DFT results

crystal	space group	case	functional	remark	defect formation energy [eV]
normal spinel magnesium orthotitanate	Fd-3m, No. 227	Vac_Ti⁰, 28-atom cell, from the pure elements	PBE	-	15.60
MoVS2Te2	P3m1, No. 156	Va_Te⁰ (next to 3 Mo), 24-atom cell, from the pure elements	r²SCAN	doubtful: it includes the strain energy of another functional's geometry	1.79
NaInOS	Pmm2, No. 25	In_Na⁰, 32-atom cell, from the pure elements	PBEsol	doubtful: it includes the strain energy of another functional's geometry	1.42
ordered Ge0.25Si0.75	P2_1/m, No. 11	Vac_Ge⁰ (next to 3 Ge and 1 Si), 32-atom cell, Ge-rich	PBE	-	2.23
ZrHf2N4	Pm, No. 6	Zr_Hf⁰ (site 4 of 4), 28-atom cell, from the pure elements	SevenNet-l3i5 (machine-learned potential)	-	0.45
PtPdSi2	Pmn2_1, No. 31	O_i⁰, 32-atom cell, from the pure elements	SevenNet-l3i5 (machine-learned potential)	-	-0.91
α-germanium(IV) nitride	-	Vac_Ge⁰ (site 1 of 2), 28-atom cell, Ge-rich	PBEsol	-	9.82
GaAlNAs	R3m	neutral As-on-N antisite, 28-atom cell, from the pure elements	MACE-MPA-0 (machine-learned potential)	-	0.50
CoNi3Si8	Cmmm, No. 65	Vac_Ni⁰ (site 2 of 2), 24-atom cell, from the pure elements	PBEsol	-	2.63
Ti2AlCu	P4/mmm, No. 123	Ti_Cu⁰, 32-atom cell, from the pure elements	PET-OMat-S (machine-learned potential)	-	0.84
ScInSiGeO7	P1, No. 1	Vac_O⁰ (site 6 of 7), 33-atom cell, from the pure elements	r2SCAN+D3(BJ)-ATM	-	5.92
rocksalt silver(I) chloride	-	Ag_i⁰, 32-atom cell, Ag-rich	PBE	-	1.65
ordered Ga0.5Al0.5	Pm, No. 6	Vac_Ga⁰ (next to 5 Al and 7 Ga), 32-atom cell, Ga-rich	r²SCAN	-	-0.02
LiYS2	R-3m, No. 166	Vac_Li⁰, 28-atom cell, from the pure elements	PBE	-	3.44
CuIn2O4	I41/amd	neutral In vacancy, 28-atom cell, from the pure elements	PBEsol	-	6.06
spinel disodium tungstate	-	Na_W⁰, 56-atom cell, from the pure elements	vdW-DF-C09	doubtful: it includes the strain energy of another functional's geometry	15.21
Cd5ZnS3Se3	P3m1, No. 156	Vac_Se⁰ (site 2 of 3), 48-atom cell, from the pure elements	r²SCAN	-	2.96
ordered Ge1.5Si1.5N4	Pm, No. 6	Vac_Ge⁰ (site 2 of 3), 42-atom cell, from the pure elements	PBE+D3	doubtful: it includes the strain energy of another functional's geometry	8.56
ordered GaAs0.75P0.25	P-43m, No. 215	As_P⁰, 32-atom cell, from the pure elements	SevenNet-l3i5 (machine-learned potential)	-	0.14
In2GaN3	P3m1, No. 156	Vac_N⁰ (site 1 of 6), 36-atom cell, from the pure elements	LDA	-	1.88
ReO3-type scandium trifluoride	-	H_i⁰, 32-atom cell, Sc-rich	MACE-MPA-0 (machine-learned potential)	-	2.35
CsBC7	Amm2, No. 38	Vac_Cs⁰, 36-atom cell, from the pure elements	PBEsol	-	1.94
InAl3O6	R3	neutral O vacancy (4-fold site), 40-atom cell, from the pure elements	PBEsol	-	4.75
Ru3Rh	P-6m2, No. 187	Ru_Rh⁰, 36-atom cell, Ru-rich	r²SCAN	-	-0.06
InGa2N3	P6_3mc, No. 186	Vac_Ga⁰ (site 1 of 2), 36-atom cell, from the pure elements	PBEsol	doubtful: it includes the strain energy of another functional's geometry	6.90
LiPdGa2	Fm-3m, No. 225	Vac_Li⁰, 32-atom cell, from the pure elements	LDA	doubtful: it includes the strain energy of another functional's geometry	0.80
zinc sulphide	R3m, No. 160	Vac_S⁰ (site 3 of 4), 32-atom cell, Zn-rich	vdW-DF2	doubtful: it includes the strain energy of another functional's geometry	1.03
CsKHCl	P4mm, No. 99	Vac_Cs⁰, 32-atom cell, from the pure elements	PET-OMat-S (machine-learned potential)	-	2.11
ordered Hf0.25Zr0.75S2	P1, No. 1	F_i⁰, 24-atom cell, from the pure elements	SevenNet-0 (machine-learned potential)	-	-2.37
HfPtSi	Pnma, No. 62	Pt_Si⁰, 24-atom cell, from the pure elements	PW91	doubtful: it includes the strain energy of another functional's geometry	1.34
ScInAl2O6	R3, No. 146	In_Sc⁰, 40-atom cell, from the pure elements	r²SCAN	-	5.02
Mo4S3Se3Te2	Pm	neutral Se vacancy (site 1 of 3), 24-atom cell, from the pure elements	LDA	doubtful: it includes the strain energy of another functional's geometry	3.05